compound, symmetry, system, method, remark, result
AlICl6, "P2_1, #4", Cl_{i} defect, HSE06 hybrid DFT, "From another starting structure this defect rearranged the whole cell, so a lower form exists, its energies are upper limits, and its levels may be wrong", (1+/0) thermodynamic transition level above the valence band edge 1.20 eV; (1+/0) thermodynamic transition level below the conduction band edge 2.22 eV; (0/1-) thermodynamic transition level above the valence band edge 1.58 eV; (0/1-) thermodynamic transition level below the conduction band edge 1.84 eV
Gd2Ti0.75Sn1.25O7, "Fd-3m, #227", disordered solid solution, r2SCAN meta-GGA, -, alloy formation energy relative to the end members 5.0 meV per atom; regular-solution interaction parameter 0.118 eV per shared site; net spin magnetization 0.00 μB per atom; ρ_calc 7.28 g/cm³; relative volume of mixing ΔV_mix/V_Vegard 0.0 %